Relaxed structures from a DFT study of these cases:
- an O vacancy with added N near the interface of amorphous ZrO2 on amorphous Al2O3
- an O vacancy near the interface of amorphous ZrO2 on amorphous Al2O3

They can include metastable forms and reference structures, such as a clean host or a free molecule. Learned potentials proposed many of the starting structures, and made any amorphous part.

A periodic cell (Al52NO157Zr40, charge -3), relaxed in r2SCAN:
250
Lattice="11 0 0 0 11 0 0 0 23.5601" pbc="T T T"
O 0.716 4.497 0.083
Al 3.274 7.137 0.077
Zr 0.047 6.571 0.155
Zr 4.63 2.24 0.444
O 6.926 7.196 0.41
Zr 1.124 9.471 0.402
O 9.62 3.067 0.485
O 3.729 5.418 0.53
O 2.333 0.165 0.553
Zr 8.148 1.753 0.836
O 10.184 8.371 0.978
Zr 4.507 9.957 1.038
O 1.725 7.544 1.214
Zr 8.05 8.665 1.221
O 4.377 7.779 1.397
O 7.419 4.972 1.519
O 8.566 10.906 1.451
O 0.855 1.924 1.637
O 6.303 9.769 1.772
Zr 5.374 5.837 1.873
O 4.406 1.072 2.008
O 4.997 3.688 1.965
Zr 0.001 3.796 2.143
O 10.348 5.825 2.087
O 0.799 9.824 2.376
O 7.023 1.716 2.62
O 3.342 9.883 2.691
Zr 2.078 0.591 2.757
O 1.651 4.255 3.048
Zr 10.505 8.005 3.033
Zr 8.398 5.474 3.228
Zr 2.908 7.945 3.231
O 6.674 6.796 3.317
O 8.544 9.089 3.256
O 3.925 6.189 3.363
Zr 7.381 10.807 3.363
O 9.488 3.594 3.522
Zr 5.181 2.465 3.605
O 1.255 6.989 3.887
O 3.295 1.609 4.112
O 6.918 4.026 4.204
O 8.959 0.706 4.357
O 0.952 0.756 4.45
O 9.391 6.957 4.463
O 6.102 9.659 4.536
Zr 2.605 5.057 4.569
O 4.366 3.979 4.683
Zr 7.453 7.981 4.921
Zr 8.323 2.584 4.992
O 10.983 8.965 4.959
O 3.427 8.464 5.115
O 6.39 1.583 5.191
Zr 10.406 10.792 5.537
O 1.795 3.439 5.63
O 7.459 6.079 5.799
O 8.598 9.479 5.809
Zr 2.307 1.451 5.951
Zr 5.812 4.809 5.972
Zr 10.89 7.177 6.076
O 1.578 5.961 6.175
Zr 4.738 9.483 6.176
O 4.111 0.459 6.335
O 10.069 2.053 6.284
O 10.165 5.191 6.298
O 4.154 5.974 6.486
O 7.705 3.509 6.702
O 6.453 8.372 6.707
O 1.294 10.885 6.773
O 4.83 3.3 7.176
Zr 0.714 4.146 7.201
Zr 5.754 1.469 7.384
O 1.082 8.132 7.468
O 7.794 0.838 7.566
Zr 8.473 5.289 7.563
Zr 7.792 9.732 7.627
O 9.944 10.518 7.626
Zr 2.839 6.923 7.737
O 9.406 7.295 7.734
O 1.596 2.348 7.91
O 6.42 5.319 8.005
O 3.734 8.799 7.977
O 5.81 10.432 7.967
Zr 9.56 1.65 8.215
O 10.002 3.772 8.457
O 1.52 5.444 8.533
Zr 0.777 9.904 8.467
O 4.012 1.052 8.985
Zr 5.068 4.252 9.004
O 6.187 2.451 9.182
O 4.082 6.081 9.408
O 0.043 0.806 9.52
O 8.397 9.306 9.52
O 8.573 5.593 9.62
Zr 4.324 10.058 9.576
Zr 2.241 1.809 9.798
O 3.211 3.651 9.791
Zr 9.483 7.456 9.929
O 2.203 10.451 9.858
O 8.917 2.175 10.105
O 0.035 8.773 10.059
O 2.253 7.47 10.161
O 5.794 8.56 10.171
Zr 2.12 5.363 10.533
Zr 9.6 4.046 10.613
O 0.798 3.72 10.68
O 5.823 10.989 10.765
O 5.639 4.087 11.035
Zr 5.568 1.937 11.053
O 10.666 6.093 11.109
Zr 4.447 7.223 11.116
Zr 7.262 9.61 11.203
Zr 10.194 0.824 11.432
O 3.674 1.657 11.512
O 3.661 9.107 11.501
O 8.484 7.88 11.636
Zr 1.566 8.921 11.564
O 1.264 1.437 11.789
O 8.242 0.329 11.941
O 8.265 4.477 12.175
N 3.242 5.934 12.167
O 6.219 6.59 12.214
O 10.132 2.686 12.269
Al 6.538 4.861 12.267
O 10.948 10.103 12.311
Al 0.835 3.171 12.389
Al 2.708 1.23 12.94
O 6.462 2.11 12.898
Al 10.757 6.293 12.887
Al 7.566 7.369 13.14
O 1.089 7.486 13.061
O 6.96 9.11 13.201
O 0.561 4.754 13.268
O 2.098 10.481 13.429
Al 8.116 1.351 13.486
O 2.166 2.897 13.576
O 9.093 6.343 13.724
Al 2.763 6.599 13.808
O 4.222 0.657 13.862
O 9.795 0.723 13.902
O 6.617 4.636 14.037
Al 8.406 4.557 14.119
Al 0.304 10.664 14.061
O 3.529 8.205 14.226
Al 5.62 1.552 14.372
Al 3.559 10.02 14.443
O 8.637 2.827 14.465
O 7.023 0.49 14.711
O 4.384 5.889 14.739
Al 1.495 4.069 14.848
O 6.769 7.313 14.937
Al 6.857 9.725 14.852
O 0.833 1.173 15.111
Al 10.199 2.097 15.112
O 1.933 5.808 15.248
Al 4.91 7.554 15.226
Al 5.419 4.634 15.307
O 10.806 9.625 15.411
O 5.231 2.84 15.54
O 10.82 3.788 15.542
O 5.196 9.512 15.47
O 8.221 9.176 15.837
O 8.416 5.191 15.978
O 3.035 10.757 15.974
Al 8.194 7.297 16.091
Al 2.178 1.304 16.233
O 2.38 3.166 16.176
O 9.969 7.062 16.397
O 9.61 1.201 16.526
Al 9.326 10.401 16.548
Al 10.217 5.153 16.614
Al 0.047 8.435 16.689
O 4.345 7.408 16.899
Al 2.217 6.21 16.982
O 5.861 4.869 17.071
Al 4.368 10.276 17.163
Al 5.483 2.41 17.303
O 1.622 7.89 17.32
O 5.251 0.748 17.381
Al 7.643 4.615 17.515
O 0.684 5.476 17.544
O 7.231 2.813 17.56
O 7.373 7.16 17.697
Al 8.487 1.613 17.782
O 10.34 9.672 17.829
O 8.019 10.93 17.842
O 2.439 1.511 17.942
Al 2.513 3.353 17.963
Al 5.639 7.636 18.034
O 9.555 4.309 18.1
O 3.172 5.166 18.057
O 5.578 9.362 18.238
O 2.995 10.041 18.385
O 4.366 3.143 18.553
Al 4.88 4.966 18.621
Al 2.154 8.623 18.85
Al 6.952 10.164 18.975
O 1.135 3.517 19.133
Al 0.12 5.029 19.226
O 9.143 1.998 19.343
O 7.614 5.079 19.254
Al 2.677 0.469 19.443
O 5.321 6.561 19.36
Al 8.022 6.907 19.475
Al 10.683 10.331 19.451
O 9.764 6.777 19.62
O 0.846 0.587 19.753
Al 8.801 3.787 19.777
O 7.696 8.771 19.772
O 0.694 8.938 19.805
O 1.148 6.204 20.136
O 3.064 7.892 20.136
O 6.712 0.392 20.286
Al 0.976 2.269 20.383
O 5.324 4.393 20.396
O 2.729 1.973 20.457
Al 3.961 3.184 20.568
Al 0.022 7.505 20.573
O 9.445 10.708 20.621
O 10.23 4.227 20.731
O 3.746 10.611 20.741
Al 8.283 1.216 20.752
Al 2.706 6.29 20.992
O 7.832 2.985 21.052
Al 5.701 6.022 21.163
O 7.274 6.87 21.192
O 2.98 4.504 21.325
Al 5.272 0.25 21.445
Al 3.961 8.849 21.372
Al 7.241 8.602 21.499
O 5.056 2.182 21.553
O 5.659 9.329 21.662
Al 6.371 3.385 21.843
O 4.323 6.922 21.907
O 0.423 2.388 22.075
O 0.033 8.03 22.245
Al 9.475 10.522 22.403
O 8.441 0.941 22.508
Al 10.332 3.851 22.549
O 6.34 4.992 22.55
O 1.947 6.346 22.623
O 8.37 9.188 22.687
O 9.385 5.495 22.939
O 3.116 8.916 23.004
Al 2.484 4.542 23.104
O 0.039 10.938 23.07
O 5.095 0.331 23.212
O 2.754 2.769 23.413
Al 1.254 1.518 23.476
O 6.576 2.639 23.492
Al 7.693 5.688 23.457

A periodic cell (Al52NO157Zr40, charge -2, net moment 1 μB), relaxed in r2SCAN:
250
Lattice="11 0 0 0 11 0 0 0 23.5601" pbc="T T T"
O 0.709 4.5 0.106
Al 3.274 7.133 0.071
Zr 0.037 6.561 0.156
Zr 4.628 2.25 0.435
Zr 1.116 9.464 0.391
O 9.61 3.077 0.497
O 3.725 5.411 0.531
O 6.987 7.215 0.451
O 2.318 0.156 0.56
Zr 8.136 1.762 0.825
O 10.16 8.333 1.014
Zr 4.491 9.967 1.028
O 1.707 7.541 1.219
Zr 8.043 8.77 1.157
O 4.376 7.775 1.393
O 8.571 10.91 1.434
O 0.849 1.931 1.65
O 7.428 4.977 1.568
O 6.302 9.78 1.762
Zr 5.359 5.816 1.874
O 4.371 1.075 1.998
O 4.996 3.682 1.976
O 10.28 5.84 2.096
Zr 10.993 3.804 2.156
O 0.794 9.799 2.388
O 6.984 1.673 2.589
O 3.344 9.881 2.687
Zr 2.079 0.592 2.763
O 1.624 4.286 3.061
Zr 10.572 8.018 3.057
Zr 2.934 7.94 3.221
O 8.517 9.033 3.204
O 6.649 6.75 3.349
Zr 8.321 5.396 3.351
O 3.925 6.168 3.359
Zr 7.379 10.804 3.394
Zr 5.174 2.434 3.6
O 9.481 3.581 3.551
O 1.256 7.011 3.867
O 3.291 1.604 4.113
O 6.92 3.971 4.21
O 8.996 0.693 4.3
O 9.387 6.956 4.429
O 0.96 0.744 4.458
O 6.086 9.624 4.509
Zr 2.616 5.049 4.593
O 4.372 3.957 4.68
Zr 7.447 7.971 4.909
Zr 8.332 2.533 5.019
O 10.961 8.954 4.962
O 3.425 8.447 5.108
O 6.427 1.509 5.152
Zr 10.408 10.798 5.545
O 1.804 3.429 5.635
O 7.49 6.019 5.735
O 8.564 9.52 5.765
Zr 2.315 1.434 5.966
Zr 5.789 4.804 5.978
Zr 10.862 7.166 6.099
O 1.562 5.961 6.167
Zr 4.738 9.464 6.17
O 4.123 0.44 6.309
O 10.054 2.003 6.279
O 10.158 5.177 6.292
O 4.131 5.954 6.461
O 7.707 3.47 6.716
O 6.461 8.334 6.689
O 1.294 10.871 6.777
O 4.843 3.28 7.17
Zr 0.715 4.136 7.205
Zr 5.747 1.442 7.407
O 1.068 8.12 7.47
O 7.786 0.819 7.582
Zr 8.47 5.254 7.559
Zr 7.794 9.708 7.618
O 9.936 10.493 7.618
Zr 2.824 6.921 7.744
O 9.38 7.295 7.705
O 1.58 2.334 7.905
O 5.812 10.398 7.949
O 6.411 5.316 7.976
O 3.73 8.785 7.964
Zr 9.55 1.633 8.235
O 9.998 3.753 8.444
O 1.512 5.435 8.527
Zr 0.768 9.896 8.478
O 3.993 1.024 8.931
Zr 5.071 4.235 9.012
O 6.175 2.431 9.194
O 4.088 6.067 9.399
O 0.029 0.786 9.521
O 8.396 9.299 9.514
O 8.574 5.583 9.605
Zr 4.32 10.044 9.573
Zr 2.25 1.798 9.79
O 3.214 3.642 9.77
Zr 9.474 7.449 9.933
O 2.2 10.444 9.857
O 8.912 2.173 10.11
O 2.257 7.462 10.131
O 0.032 8.758 10.061
O 5.798 8.555 10.164
Zr 2.125 5.362 10.529
Zr 9.606 4.045 10.62
O 0.803 3.721 10.672
O 5.826 10.988 10.733
O 5.644 4.081 11.038
Zr 5.602 1.929 11.087
O 10.657 6.088 11.107
Zr 4.46 7.213 11.109
Zr 7.262 9.611 11.2
Zr 10.196 0.823 11.447
O 3.696 1.646 11.49
O 3.663 9.095 11.487
O 8.483 7.878 11.632
Zr 1.568 8.913 11.566
O 1.282 1.44 11.776
O 8.236 0.335 11.944
O 8.269 4.472 12.173
N 3.242 5.938 12.158
O 6.224 6.586 12.21
O 10.146 2.689 12.266
Al 6.543 4.857 12.274
O 10.961 10.105 12.31
Al 0.851 3.172 12.384
Al 2.726 1.231 12.929
O 6.476 2.119 12.923
Al 10.76 6.29 12.887
Al 7.567 7.369 13.142
O 1.091 7.485 13.051
O 6.961 9.112 13.194
O 0.577 4.755 13.261
O 2.111 10.486 13.426
Al 8.125 1.35 13.502
O 2.183 2.898 13.569
O 9.097 6.341 13.72
O 4.242 0.656 13.848
Al 2.774 6.6 13.807
O 9.81 0.728 13.894
O 6.624 4.636 14.043
Al 8.412 4.56 14.129
Al 0.32 10.669 14.065
O 3.534 8.209 14.22
Al 5.629 1.548 14.392
Al 3.57 10.025 14.444
O 8.649 2.829 14.468
O 7.033 0.486 14.721
O 4.392 5.89 14.728
Al 1.506 4.077 14.846
O 6.774 7.322 14.934
Al 6.861 9.718 14.853
O 0.844 1.182 15.109
Al 10.214 2.106 15.112
O 1.942 5.817 15.247
Al 4.912 7.556 15.223
Al 5.42 4.634 15.311
O 10.815 9.631 15.409
O 10.829 3.799 15.54
O 5.199 9.514 15.472
O 5.233 2.838 15.554
O 8.229 9.179 15.838
O 8.423 5.198 15.979
O 3.052 10.779 15.971
Al 8.199 7.304 16.093
Al 2.186 1.321 16.234
O 2.389 3.18 16.176
O 9.973 7.069 16.399
O 9.623 1.209 16.523
Al 9.331 10.409 16.546
Al 10.229 5.165 16.616
Al 0.053 8.441 16.688
O 4.335 7.397 16.895
Al 2.236 6.225 16.984
O 5.859 4.877 17.075
Al 4.366 10.29 17.169
Al 5.49 2.418 17.319
O 1.625 7.901 17.327
O 5.265 0.752 17.412
Al 7.644 4.633 17.515
O 0.699 5.486 17.544
O 7.239 2.828 17.558
O 7.367 7.163 17.694
Al 8.496 1.63 17.773
O 10.344 9.679 17.827
O 8.023 10.948 17.834
O 2.45 1.527 17.945
Al 2.514 3.369 17.965
Al 5.63 7.637 18.03
O 9.565 4.335 18.11
O 3.179 5.172 18.068
O 5.566 9.362 18.233
O 2.989 10.053 18.388
O 4.377 3.153 18.576
Al 4.888 4.975 18.631
Al 2.149 8.636 18.857
Al 6.936 10.19 18.95
O 1.14 3.528 19.14
Al 0.126 5.038 19.224
O 9.137 2.022 19.34
O 7.611 5.093 19.255
Al 2.675 0.482 19.444
O 5.316 6.572 19.368
Al 10.684 10.346 19.44
Al 8.016 6.924 19.469
O 9.754 6.803 19.636
O 0.845 0.603 19.75
Al 8.802 3.808 19.779
O 7.687 8.798 19.75
O 0.692 8.956 19.821
O 1.138 6.217 20.145
O 3.059 7.901 20.144
O 6.703 0.403 20.283
Al 0.977 2.281 20.388
O 5.331 4.409 20.425
O 2.729 1.979 20.469
Al 3.961 3.192 20.568
Al 0.017 7.522 20.583
O 9.442 10.736 20.603
Al 8.268 1.242 20.738
O 10.233 4.236 20.74
O 3.744 10.618 20.747
Al 2.7 6.295 20.991
O 7.826 3.009 21.054
Al 5.704 6.046 21.176
O 7.269 6.9 21.189
O 2.976 4.51 21.328
Al 5.267 0.266 21.445
Al 3.958 8.86 21.373
Al 7.239 8.634 21.466
O 5.054 2.197 21.568
O 5.656 9.341 21.683
Al 6.364 3.419 21.841
O 4.317 6.933 21.921
O 0.419 2.393 22.085
O 0.035 8.042 22.268
Al 9.485 10.562 22.37
O 8.438 0.965 22.499
Al 10.325 3.849 22.551
O 6.346 5.023 22.579
O 1.94 6.343 22.628
O 8.375 9.227 22.657
O 9.385 5.499 22.947
O 3.105 8.921 23.012
Al 2.476 4.541 23.103
O 0.035 10.942 23.077
O 5.096 0.344 23.217
O 2.746 2.769 23.421
Al 1.251 1.524 23.484
O 6.574 2.666 23.493
Al 7.706 5.686 23.499

A periodic cell (Al52NO157Zr40, charge -1), relaxed in r2SCAN:
250
Lattice="11 0 0 0 11 0 0 0 23.5601" pbc="T T T"
O 0.712 4.503 0.134
Al 3.301 7.125 0.069
Zr 0.035 6.554 0.169
Zr 4.637 2.251 0.429
Zr 1.113 9.458 0.373
O 9.605 3.094 0.5
O 3.749 5.398 0.537
O 2.305 0.144 0.559
O 7.078 7.221 0.551
Zr 8.127 1.78 0.797
O 10.088 8.286 1.043
Zr 8.025 8.912 1.038
Zr 4.482 9.979 1.034
O 1.676 7.547 1.257
O 4.383 7.765 1.412
O 8.606 10.927 1.381
O 7.438 4.968 1.614
O 0.847 1.945 1.651
O 6.311 9.816 1.751
Zr 5.36 5.801 1.89
O 4.336 1.064 1.989
O 5.002 3.669 2.019
O 10.225 5.866 2.115
Zr 10.998 3.811 2.165
O 0.755 9.806 2.384
O 6.945 1.608 2.546
O 3.322 9.866 2.693
Zr 2.078 0.601 2.755
O 1.611 4.325 3.081
Zr 10.616 8.066 3.063
O 8.485 8.939 3.108
Zr 2.963 7.935 3.259
Zr 8.278 5.344 3.43
O 3.929 6.142 3.372
O 6.636 6.704 3.397
Zr 7.422 10.791 3.459
Zr 5.19 2.382 3.602
O 9.492 3.608 3.581
O 1.235 7.085 3.911
O 3.286 1.609 4.099
O 9.087 0.761 4.159
O 6.943 3.935 4.25
O 0.969 0.768 4.448
O 9.375 6.964 4.406
O 6.033 9.578 4.447
Zr 2.676 4.993 4.62
O 4.41 3.892 4.749
Zr 7.439 7.964 4.893
Zr 8.351 2.507 5.035
O 10.875 8.976 4.971
O 6.524 1.419 5.097
O 3.419 8.447 5.154
Zr 10.395 10.862 5.522
O 8.436 9.732 5.628
O 1.806 3.422 5.663
O 7.517 5.999 5.739
Zr 2.328 1.437 5.968
Zr 5.812 4.788 6.048
Zr 10.907 7.162 6.075
O 1.613 5.954 6.156
Zr 4.763 9.528 6.152
O 4.152 0.509 6.3
O 9.997 1.953 6.295
O 10.205 5.186 6.304
O 4.176 5.987 6.389
O 6.489 8.373 6.672
O 7.701 3.459 6.752
O 1.285 10.888 6.751
O 4.862 3.371 7.314
Zr 0.768 4.174 7.257
O 1.087 8.122 7.465
Zr 5.732 1.534 7.568
Zr 8.503 5.237 7.582
Zr 7.791 9.788 7.581
O 9.908 10.501 7.569
Zr 2.906 6.952 7.657
O 9.384 7.295 7.677
O 7.758 0.888 7.756
O 1.567 2.343 7.935
O 5.801 10.435 7.911
O 6.444 5.357 8.023
O 3.74 8.822 7.968
Zr 9.541 1.699 8.301
O 10.047 3.772 8.435
O 1.597 5.499 8.549
Zr 0.737 9.932 8.454
O 4.029 1.124 8.886
Zr 5.131 4.355 9.206
O 6.21 2.562 9.338
O 4.087 6.194 9.372
O 10.934 0.773 9.547
O 8.386 9.32 9.457
Zr 4.316 10.162 9.547
O 8.605 5.552 9.634
Zr 2.284 1.877 9.811
O 3.221 3.724 9.821
O 2.192 10.543 9.765
Zr 9.473 7.473 9.87
O 0.036 8.793 10.044
O 5.746 8.608 10.14
O 8.944 2.312 10.216
O 2.26 7.484 10.386
O 5.878 0.072 10.639
Zr 2.056 5.43 10.58
O 0.802 3.72 10.674
Zr 9.674 4.143 10.745
O 10.737 6.145 11.015
Zr 4.369 7.423 11.069
Zr 5.668 2.009 11.229
Zr 7.258 9.654 11.153
O 5.536 4.129 11.315
Zr 10.185 0.89 11.497
O 3.745 1.621 11.484
O 8.344 7.793 11.482
O 3.624 9.285 11.457
Zr 1.502 9.016 11.601
O 1.329 1.454 11.76
O 8.248 0.337 11.947
N 3.412 5.806 12.193
O 5.977 6.726 12.315
O 10.914 10.141 12.309
O 10.243 2.695 12.407
Al 0.931 3.205 12.411
O 9.053 4.916 12.61
Al 5.186 5.203 12.782
Al 2.747 1.202 12.921
Al 10.465 6.241 12.867
O 6.489 1.951 13.05
O 0.957 7.489 12.976
Al 7.481 7.407 13.051
O 6.95 9.161 13.123
O 0.792 4.905 13.187
O 2.082 10.418 13.413
Al 8.082 1.14 13.617
O 2.269 2.907 13.562
Al 2.411 6.58 13.632
O 4.209 0.585 13.845
O 6.54 4.474 13.942
O 9.032 7.006 13.926
O 9.787 0.631 13.95
Al 8.281 4.335 14.125
O 3.437 8.067 14.114
Al 0.31 10.622 14.089
Al 3.537 9.938 14.431
Al 5.619 1.368 14.478
O 8.581 2.661 14.52
O 4.55 5.62 14.56
O 6.991 0.294 14.826
Al 1.592 4.077 14.849
O 6.655 7.415 14.899
Al 6.808 9.488 14.878
O 0.889 1.171 15.034
Al 10.238 2.067 15.07
Al 4.812 7.383 15.082
O 2.062 5.801 15.24
O 10.871 3.785 15.425
Al 5.514 4.412 15.393
O 5.075 9.422 15.409
O 10.871 9.585 15.436
O 5.276 2.634 15.692
Al 8.384 7.228 15.741
O 8.461 5.137 15.815
O 8.26 9.111 15.837
O 3.065 10.773 15.967
Al 2.188 1.308 16.22
O 2.418 3.155 16.176
O 10.077 6.98 16.391
O 9.742 1.188 16.539
Al 9.329 10.372 16.547
Al 10.323 5.139 16.56
Al 0.083 8.39 16.714
O 4.264 7.143 16.76
Al 2.393 6.223 16.985
O 5.88 4.848 17.08
Al 4.336 10.206 17.154
O 1.662 7.862 17.363
Al 5.593 2.263 17.465
Al 7.692 4.825 17.497
O 0.814 5.409 17.5
O 7.456 6.931 17.53
O 7.298 2.85 17.588
O 5.387 0.562 17.679
Al 8.584 1.663 17.744
Al 5.681 7.441 17.823
O 10.345 9.629 17.831
O 8.043 10.992 17.781
O 2.509 1.504 17.93
Al 2.533 3.348 17.97
O 5.556 9.162 18.014
O 9.577 4.419 18.064
O 3.229 5.093 18.127
O 2.996 10.02 18.395
O 4.455 3.075 18.625
Al 4.942 4.896 18.667
Al 6.761 10.275 18.734
Al 2.145 8.614 18.889
O 1.136 3.485 19.127
Al 0.168 5.017 19.182
O 9.194 2.042 19.33
O 7.62 5.107 19.288
O 5.361 6.542 19.287
Al 2.684 0.464 19.441
Al 8.014 6.974 19.395
Al 10.683 10.328 19.419
O 9.739 6.889 19.636
O 7.592 8.854 19.561
O 0.851 0.586 19.723
Al 8.793 3.818 19.757
O 0.706 8.962 19.859
O 6.678 0.384 20.242
O 1.127 6.209 20.152
O 3.07 7.875 20.158
Al 0.963 2.254 20.379
O 2.722 1.962 20.474
O 5.312 4.426 20.469
Al 3.95 3.178 20.593
Al 0.013 7.525 20.601
O 9.438 10.744 20.567
Al 8.244 1.237 20.675
O 10.229 4.246 20.722
O 3.744 10.605 20.747
O 7.787 2.992 20.995
Al 2.701 6.275 20.994
Al 5.754 6.09 21.141
O 7.275 7.003 21.129
O 2.954 4.492 21.344
Al 7.248 8.745 21.294
Al 5.269 0.266 21.436
Al 3.973 8.846 21.376
O 5.052 2.204 21.595
O 5.66 9.361 21.691
Al 6.366 3.455 21.826
O 4.342 6.929 21.921
O 0.42 2.398 22.085
O 0.06 8.049 22.304
Al 9.498 10.615 22.323
O 8.434 1.003 22.461
Al 10.329 3.854 22.535
O 6.426 5.075 22.552
O 1.956 6.341 22.648
O 8.368 9.278 22.565
O 9.405 5.502 22.949
O 3.113 8.912 23.029
Al 2.479 4.537 23.114
O 0.039 10.946 23.066
O 5.097 0.35 23.222
O 2.749 2.765 23.438
Al 1.251 1.528 23.481
O 6.572 2.719 23.493
Al 7.743 5.691 23.543
